First-principles data

tetragonal BiSn2Pd9 [P4/mmm], Pb atom occupying a Sn lattice site, substituted fraction x = 1/4 by r²SCAN+SOC (remark: doubtful: it includes the strain energy of another functional's geometry) -> substitution energy 0.82 eV
rhombohedral FeLa2LiO6 [R-3], Se atom occupying a Fe lattice site, substituted fraction x = 1/4 by PBEsol (remark: not the ground state) -> substitution energy 1.14 eV